Crystal	Symmetry	Case	Method	Volume [Å³ per atom]
SnCr₂NiO₆	R3	ε_biax = +0.75% in the (11-20) plane	PBEsol	10